Computed values

Calculations on Ba1 S1 Se2 (P4̄2₁m, #113) with r²SCAN (remark: signs depend on the cell's orientation) yield a SHG tensor component d14 of -3.30 pm/V.
Calculations on manganese gallium chromium oxide (Mn₂GaCrO₆) (P1, #1) with r2SCAN+U and HSE06 (remark: signs depend on the cell's orientation) yield a piezoelectric coefficient d11 of 0.4 pC/N, a piezoelectric coefficient d12 of -1.1 pC/N, a piezoelectric coefficient d13 of 0.0 pC/N, a piezoelectric coefficient d14 of 1.6 pC/N, a piezoelectric coefficient d15 of -3.3 pC/N and a piezoelectric coefficient d16 of 1.2 pC/N.
With r²SCAN, we obtain for orthorhombic perovskite sodium magnesium fluoride a specific heat capacity at constant volume c_V (T = 298 K) of 1.01 J g⁻¹ K⁻¹.
With r²SCAN, we obtain for BaSi2-type barium digermanide (at 300 K) a force from third-order IFCs as % of that from second-order IFCs at classical thermal displacements of 20, a four-phonon percentage of the total scattering rate of heat-carrying phonons of 11 and a coherences' conductivity κ_C as a percentage of total lattice thermal conductivity of 10.
Calculations on mobile electrons in In2 Se4 Te1 (I4/m, #87) with r2SCAN + spin-orbit coupling yield a (PF/τ)_max (300 K) of 12 ×10¹⁰ W/(m K² s), a (PF/τ)_max (600 K) of 32 ×10¹⁰ W/(m K² s) and a (PF/τ)_max (900 K) of 51 ×10¹⁰ W/(m K² s).
With r2SCAN+rVV10 and r2SCAN, we obtain for Ag2 Ba1 S2 Se2 Si1 (C2, #5) (remark: signs depend on the cell's orientation) a piezoelectric constant e34 of 0.08 C/m² and a piezoelectric constant e36 of 0.17 C/m².
With r²SCAN, we obtain for Ca1 Mg2 O6 Te1 (R3, #146) (at 300 K) a phonon frequency below which 50% of the heat is carried for a grain size of 100 nm of 95 cm-1 and a phonon frequency below which 90% of the heat is carried for a grain size of 100 nm of 225 cm-1.
With r²SCAN, we obtain for AgNO3 (R3m) an ordinary index of refraction n_o (E ⊥ c) of 1.919 and a n (E ∥ c) of 1.588. In experiments on AgNO3 (Pbca), the refractive index is 1.744 (293 K) and the refractive index is 1.729 (at 589 nm).
Calculations on Cu1 Ge4 O12 Tb2 (P1̄, #2) with r²SCAN yield a vibrational Helmholtz free energy at 50 K of 71 meV/atom, a vibrational Helmholtz free energy at 100 K of 69 meV/atom, a vibrational Helmholtz free energy at 200 K of 59 meV/atom, a vibrational Helmholtz free energy at 298 K of 42 meV/atom, a vibrational Helmholtz free energy at 600 K of -45 meV/atom and a vibrational Helmholtz free energy at 1000 K of -216 meV/atom.
With r²SCAN, we obtain for praseodymium copper sulfide (PrCuS₂) (P2₁/c, #14) (at 300 K) a phonon frequency below which 50% of the heat is carried for a grain size of 100 nm of 43 cm-1 and a phonon frequency below which 90% of the heat is carried for a grain size of 100 nm of 147 cm-1.
Calculations on hexagonal-diamond Ge (P63/mmc) with r2SCAN + spin-orbit coupling (remark: The undoped crystal's own electrons and holes change the coefficient by 10 μV/K or more up to 10¹⁹ per cm³ at 300 K, up to 10¹⁹ at 600 K and up to 10²⁰ at 900 K, and the second set's often at heavier doping and lower temperature too. Those values, of which some even have their sign reversed, hang on the gap, and on giving electrons and holes the same relaxation time. r2SCAN can close a real gap. HSE06 gives these bands a gap of 0.29 eV) yield an intrinsic σ/τ at 300 K of 0.56 ×10¹⁸ per Ω m s, an intrinsic σ/τ at 600 K of 1.8 ×10¹⁸ per Ω m s and an intrinsic σ/τ at 900 K of 4.2 ×10¹⁸ per Ω m s.
With r²SCAN, we obtain for hcp cobalt a % change in a per 1% change in cell volume of 0.31 and an axial strain ε_c (%) at a volume strain of 1% of 0.38.
With r²SCAN, we obtain for ordered Ba₀.₇₅Sr₂.₂₅AlO₄F (P422, #89) a high-frequency edge of the phonon DOS of 808 cm-1, a zone-center wavenumber ν_LO of the highest longitudinal mode of 808 cm-1, an average phonon frequency ⟨ω⟩ of 295 cm-1, a Debye temperature from the mean lattice vibrational frequency of 567 K, a max. phononic bandgap width of 172 cm-1 and a zero-point energy correction of 54.9 meV/atom.
With r²SCAN, we obtain for titanium platinum indium antimonide (Ti₂Pt₂InSb) (I4̄2d, #122) (at 300 K) a 50% thermal conductivity accumulation frequency of 48 cm-1 and a 90% thermal conductivity accumulation frequency of 99 cm-1.
With r2SCAN+rVV10 and HSE06, we obtain for vanadium selenide (VSe₄) (C2/c, #15) a frequency ω of the strongest infrared-active mode of 292 cm-1, an IR intensity of the most intense mode of 109 km/mol, a total integrated IR intensity of 145 km/mol and a highest LO frequency of the IR-active modes of 345 cm-1.
Calculations on B2 barium selenide with HSE yield an optical permittivity ε_opt of 6.00, an optical refractive index of 2.45, a birefringence magnitude of 0.000, a below-gap reflectance of 0.177 and a high-frequency polarizability α_∞ of 9.21 Å³ per formula unit. In experiments on BaSe (B1, Fm-3m), the refractive index is 2.268 (at 589 nm). In experiments on BaSe (rock-salt, Fm-3m), the electronic permittivity is 4.9.
Calculations on potassium cadmium arsenide (K₄CdAs₂) (R3̄m, #166) with HSE06 + spin-orbit coupling yield a n_i at 900 K of 5.5e+16 cm⁻³.
With r2SCAN+U, we obtain for uvarovite garnet Ca₃Cr₂Si₃O₁₂ (remark: without LO-TO splitting) a top zone-centre optical mode of 1002 cm-1.
With r²SCAN, we obtain for Ga1 O5 Sb1 Sr1 (C2/c, #15) a root-mean-square displacement of Sr along one axis at 0 K of 0.043 Å, a root-mean-square displacement of Ga along one axis at 0 K of 0.036 Å, a root-mean-square displacement of Sb along one axis at 0 K of 0.029 Å and a root-mean-square displacement of O along one axis at 0 K of 0.056 Å.
Calculations on mobile electrons in spinel tin nitride with HSE06 + spin-orbit coupling yield a Seebeck coefficient (1e+18 cm⁻³ doping, 900 K) of -386 uV/K, a Seebeck coefficient (1e+19 cm⁻³ doping, 900 K) of -198 uV/K and a Seebeck coefficient (1e+20 cm⁻³ doping, 900 K) of -66 uV/K.
With r²SCAN, we obtain for PdCrSnO6 (P42nm) a % change in a per 1% change in cell volume of 0.40 and an axial strain ε_c (%) at a volume strain of 1% of 0.21.
With r²SCAN, we obtain for BaCuSi2O6 (I41/acd) (remark: without LO-TO splitting) a top zone-centre optical mode of 1099 cm-1.
With r²SCAN, we obtain for LaMg4Ga3 (P4/mmm) an EPC constant λ of 0.26, a Σλ_ν/λ for the three lowest phonon branches (ν = 1–3) of 21 %, a superconducting critical temperature T_c of 0.00 K, a T_c (anisotropic) of 0.00 K, an electronic specific heat coefficient γ including electron-phonon enhancement of 7.5 mJ/(K² mol of formula units) and a total density of states at E_F (spin up + spin down) of 0.32 per eV per atom.
Calculations on barium zinc iridium oxide (Ba₂ZnIrO₆) (Fm3̄m, #225) (at 600 K) with r²SCAN yield a phonon frequency below which 50% of the heat is carried for a grain size of 100 nm of 77 cm-1 and a phonon frequency below which 90% of the heat is carried for a grain size of 100 nm of 213 cm-1.